Computed values

| Formula | Case | Method | Remark | Result |
|---|---|---|---|---|
| O-vacancy defect in an a-In-Ga-O film composition of In:Ga = 3:1 (atomic) | 180-atom supercell, sample 8, EF at the CBM, referenced to ½O2 | DD-PBE0 | a learned potential made the glass; not checked against measurements; the highest saddle's energy is only estimated; corrected for the glass's own relaxation | sum of the lowest formation energy and the long-range migration barrier, charge +2 3.39 eV |
| interstitial H in amorphous In-Ga-Zn oxide (In:Ga:Zn = 3:1:2) | mean over samples, Fermi level at the conduction band minimum, against ½H2 | HISS | a learned potential made the glass; the activation energy is too high, to judge by measurements | sum of the lowest formation energy and the long-range migration barrier, charge +1 0.37 eV |
| O-vacancy defect in an a-In-Zn-O film composition of In:Zn = 1:1 (atomic) | averaged over samples, EF at the CBM, relative to ½O2 | HSE06 (relaxed in HSE06) | a learned potential made the glass; not checked against measurements | sum of the lowest formation energy and the long-range migration barrier, charge +2 2.83 eV |
| hydrogen interstitial defect in amorphous In-Ga-Zn oxide of metal composition In:Ga:Zn = 3:1:1 | 168-atom supercell, sample 3, EF at the CBM, referenced to ½H2 | HISS | a learned potential made the glass; the activation energy is too high, to judge by measurements; corrected for the glass's own relaxation | sum of the lowest formation energy and the long-range migration barrier, charge +1 0.53 eV |
| hydrogen interstitial defect in amorphous In-Ga-Zn oxide of metal composition In:Ga:Zn = 2:1:1 | 171-atom supercell, sample 7, EF at the CBM, referenced to ½H2 | HSE | a learned potential made the glass; the activation energy is too high, to judge by measurements | sum of the lowest formation energy and the long-range migration barrier, charge +1 0.06 eV |
| hydrogen interstitial defect in amorphous In-Ga-Zn oxide of metal composition In:Ga:Zn = 1:1:2 | 162-atom supercell, sample 7, EF at the CBM, referenced to ½H2 | DD-PBE0 | a learned potential made the glass; the activation energy is too high, to judge by measurements; corrected for the glass's own relaxation | sum of the lowest formation energy and the long-range migration barrier, charge +1 0.76 eV |
| missing oxygen atom in an amorphous InGaZnO4 network quenched at 3 K/ps | 168-atom supercell, sample 6, EF at the CBM, referenced to ½O2 | HSE06 (relaxed in HSE06) | a learned potential made the glass; not checked against measurements | sum of the lowest formation energy and the long-range migration barrier, charge +2 3.70 eV |
| O-vacancy defect in an a-Ga-Zn-O film composition of Ga:Zn = 5:1 (atomic) | 174-atom supercell, sample 3, EF at the CBM, referenced to ½O2 | HSE | a learned potential made the glass; not checked against measurements; corrected for the glass's own relaxation | sum of the lowest formation energy and the long-range migration barrier, charge +2 4.70 eV |
| V_O in amorphous In-Ga-Zn-O (In:Ga:Zn = 1:4:1 at. ratio) | 174-atom supercell, sample 2, EF at the CBM, referenced to ½O2 | HISS | a learned potential made the glass; not checked against measurements | sum of the lowest formation energy and the long-range migration barrier, charge +2 5.25 eV |
| V_O in amorphous In-Ga-Zn-O (In:Ga:Zn = 5:1:6 at. ratio) | 162-atom supercell, sample 3, EF at the CBM, referenced to ½O2 | HISS | a learned potential made the glass; not checked against measurements; the highest saddle's energy is only estimated; corrected for the glass's own relaxation | sum of the lowest formation energy and the long-range migration barrier, charge +2 3.96 eV |
| V_O in amorphous In-Ga-Zn-O (In:Ga:Zn = 1:3:2 at. ratio) | 168-atom supercell, sample 2, EF at the CBM, referenced to ½O2 | HISS | a learned potential made the glass; not checked against measurements | sum of the lowest formation energy and the long-range migration barrier, charge +2 5.74 eV |
| O-vacancy defect in an a-In-Zn-O film composition of In:Zn = 5:1 (atomic) | 174-atom supercell, sample 4, EF at the CBM, referenced to ½O2 | HSE | a learned potential made the glass; not checked against measurements; corrected for the glass's own relaxation | sum of the lowest formation energy and the long-range migration barrier, charge +2 2.24 eV |